formula, system, functional, remark, result
"C-doped GaAlAs2 (P-4m2, 3.12% of As sites substituted, 6.8×10²⁰ cm⁻³)", "ordered alloy, periodic dopants in charge state q = 0, undoped lattice parameters from r2SCAN, w/o SOC", HSE06 on r²SCAN geometries, this method missed its lab check, rise of the absorption edge 0.127 eV; optical effective mass of the holes 0.480 m_e; unscreened plasma energy 1.40 eV
InSb (space group F-43m) doped with 9.0×10²⁰ cm⁻³ Si occupying 6.25% of the Sb sublattice, "neutral dopant repeated periodically, cell clamped at the dopant-free r2SCAN+rVV10 lattice, SO coupling ignored", DFT-r2SCAN, the same calculation in HSE06 missed its lab check, rise of the absorption edge (undoped host with as many holes in rigid bands) 0.615 eV; optical effective mass (undoped host with as many holes in rigid bands) 0.400 m_e; unscreened plasma energy (undoped host with as many holes in rigid bands) 1.76 eV
In-site-doped In2O3 (Ia-3) with [Si]/([Si] + [In]) = 1.56% (4.8×10²⁰ cm⁻³), "periodic neutral impurity centers of point group -3, first coordination shell of 6 O, pristine r2SCAN lattice vectors, non-SOC calculation", LAK on r²SCAN geometries, "the same calculation in HSE06 missed its lab check; another form is close in energy, and other methods may prefer it", rise of the absorption edge (undoped host with as many electrons in rigid bands) 0.821 eV; optical effective mass (undoped host with as many electrons in rigid bands) 0.335 m_e; unscreened plasma energy (undoped host with as many electrons in rigid bands) 1.40 eV
"MgZnO2 (Pmc2₁) with 1.56% H on the O site, 6.6×10²⁰ H atoms/cm³", "ordered alloy, periodic array of neutral dopants, site beside 2 Mg and 2 Zn, at the undoped r2SCAN lattice, site symmetry m, no spin-orbit coupling", DFT-r2SCAN, "the same calculation in HSE06 missed its lab check; another form is close in energy, and other methods may prefer it", rise of the absorption edge (undoped host with as many electrons in rigid bands) 0.760 eV; optical effective mass (undoped host with as many electrons in rigid bands) 0.439 m_e; unscreened plasma energy (undoped host with as many electrons in rigid bands) 1.44 eV
"As-substituted γ-InSe (R3m, 3.12% As on the Se site, 5.3×10²⁰ cm⁻³)", "bulk, supercell with neutral dopants, site next to 3 In in the lower (−z) half-layer, fixed undoped r2SCAN+rVV10 lattice, Wyckoff site symmetry 3m, spin-orbit coupling omitted", LAK on r²SCAN+rVV10 geometries, "the same calculation in HSE06 missed its lab check; another form is close in energy, and other methods may prefer it", rise of the absorption edge 0.464 eV
GaAs (space group F-43m) doped with 6.9×10²⁰ cm⁻³ Sn occupying 3.12% of the As sublattice, "periodically repeated neutral dopants, lattice constants fixed at the undoped r2SCAN values, no SOC", TASK on r²SCAN geometries, the same calculation in HSE06 missed its lab check, rise of the absorption edge 0.180 eV
InSb (F-43m) with S on 6.25% of the Sb sites (9.0×10²⁰ cm⁻³), "periodic array of neutral dopants, at the undoped r2SCAN+rVV10 lattice, no spin-orbit coupling", TASK on r²SCAN geometries, the same calculation in HSE06 missed its lab check; the sampled k-points may miss some valleys, rise of the absorption edge (undoped host with as many electrons in jellium) 1.194 eV; optical effective mass (undoped host with as many electrons in jellium) 0.213 m_e; unscreened plasma energy (undoped host with as many electrons in jellium) 2.41 eV
GaAs (F-43m) with Hg on 6.25% of the Ga sites (1.4×10²¹ cm⁻³), "periodic array of neutral dopants, at the undoped r2SCAN lattice, no spin-orbit coupling", DFT-r2SCAN, the same calculation in HSE06 missed its lab check, rise of the absorption edge (undoped host with as many holes in rigid bands) 0.641 eV; optical effective mass (undoped host with as many holes in rigid bands) 0.435 m_e; unscreened plasma energy (undoped host with as many holes in rigid bands) 2.09 eV
ZnTe (F-43m) with Na on 3.12% of the Zn sites (5.6×10²⁰ cm⁻³), "periodic array of neutral dopants, at the undoped r2SCAN+rVV10 lattice, no spin-orbit coupling", TASK on r²SCAN geometries, the same calculation in HSE06 missed its lab check, rise of the absorption edge (undoped host with as many holes in rigid bands) 0.281 eV; optical effective mass (undoped host with as many holes in rigid bands) 0.518 m_e; unscreened plasma energy (undoped host with as many holes in rigid bands) 1.22 eV
InGaZnO4 (R3m) with W on 4% of the In sites (4.9×10²⁰ cm⁻³), "crystal with Ga and Zn in separate layers, periodic array of neutral dopants, at the undoped r2SCAN lattice, site symmetry 3m, no spin-orbit coupling", LAK on r²SCAN geometries, "the same calculation in HSE06 missed its lab check; dopant states pin the Fermi level, so the carrier count is an estimate", rise of the absorption edge (undoped host with as many electrons in rigid bands) 0.593 eV; optical effective mass (undoped host with as many electrons in rigid bands) 0.330 m_e; unscreened plasma energy (undoped host with as many electrons in rigid bands) 1.14 eV
InSb (space group F-43m) doped with 4.5×10²⁰ cm⁻³ Be occupying 3.12% of the In sublattice, "neutral dopant repeated periodically, cell clamped at the dopant-free r2SCAN+rVV10 lattice, SO coupling ignored", HSE06 on r²SCAN geometries, this method missed its lab check, rise of the absorption edge (undoped host with as many holes in rigid bands) 0.402 eV; optical effective mass (undoped host with as many holes in rigid bands) 0.370 m_e; unscreened plasma energy (undoped host with as many holes in rigid bands) 1.30 eV
InSb (space group F-43m) doped with 4.5×10²⁰ cm⁻³ Zn occupying 3.12% of the In sublattice, "neutral dopant repeated periodically, cell clamped at the dopant-free r2SCAN+rVV10 lattice, SO coupling ignored", TASK on r²SCAN geometries, the same calculation in HSE06 missed its lab check, rise of the absorption edge 0.407 eV; optical effective mass of the holes 0.366 m_e; unscreened plasma energy 1.30 eV